Formula; Symmetry; Case; Theory; Remark; Result
HgZnSe2; P1; neutral Se vacancy (site 3 of 4), 32-atom cell; HSE06; -; "computed widest band gap in the vicinity of the Fermi level 1.693 eV; computed highest occupied to lowest unoccupied eigenvalue gap 1.693 eV"
2H-NiO3Sr; -; -; TM; -; direction-averaged hole mass mh (harmonic mean) 3.711 m0
Ag2BiKNa3Sb; Pm; -; PBEsol; -; "ρ 4.810 g/cm^3; average nearest-neighbor distance 3.009 Å; lattice constant a 6.067 Å; lattice parameter b 5.823 Å; c lattice constant 6.524 Å; interaxial angle β in the conventional cell 101.3 °"
Hf2NTaTi; P4/mmm; Ta_Ti[0], 30-atom simulation cell; vdW-DF3-opt1; -; mean density of states in a window of roughly ±0.4 eV centred on EF 0.745 states/eV per atom
Si4CSn2Ge; Cm; -; PBEsol; -; bulk elastic modulus 74 GPa
As3Y2Zr; I4/mmm; -; PBEsol; -; bulk elastic modulus 97 GPa
Al6PdPt9; Cm; two dopants in close proximity; r2SCAN; -; "mean density of states in a window of roughly ±0.4 eV centred on EF 0.278 states/eV per atom; energy of the pair relative to the two isolated defects 0.010 eV"
BiCl5Cs2; I4mm; Cl_i[0], 32-atom supercell, referenced to the pure elements; HSE06; -; E_f 0.18 eV
Ta2VMo3; P4/mmm; (110) surface, 8.9 Å film; r2SCAN+SOC; -; E_vac − EF 4.64 eV
Cr2HfN5Nb2; R3m; -; OFR2; doubtful: the cells may differ in a second way, such as a distortion that only some of them made, so their differences needn't come from the stated change; "mean density of states in a window of roughly ±0.4 eV centred on EF 0.418 states/eV per atom; spin polarisation in the vicinity of the Fermi level 11.02 %"
AuCu5; -; film with its surfaces parallel to the (10-10) planes, ~12 Å thick ({11-20} of the parent hexagonal lattice), outermost Cu replaced by Ag; HSE06; -; computed energy gap 0.00 eV
Cd2CsPb2Rb3; Pm; -; PBEsol; -; E_f -0.16 eV atom⁻¹
LaN4NbSr2; Pmn2_1; V_N[0] (site 1 of 3), 32-atom supercell, referenced to the pure elements; r2SCAN; -; E_f 3.57 eV
Hf3N8Sc2WY; C2/m; -; r2SCAN; -; "mean density of states in a window of roughly ±0.4 eV centred on EF 0.293 states/eV per atom; mixing energy relative to Sc3WHf3N8 and Y3WHf3N8 in the R-3m structure 16.90 meV atom⁻¹"
BaCuSb; P6_3/mmc; (11-20) surface, 4.5-Å-thick slab; r2SCAN; -; valence band maximum below the vacuum level 3.39 eV
Al3V5; I4/mmm; (100) surface, 9.1-Å-thick slab; PBEsol; -; mean density of states in a window of roughly ±0.2 eV centred on EF 0.895 states/eV per atom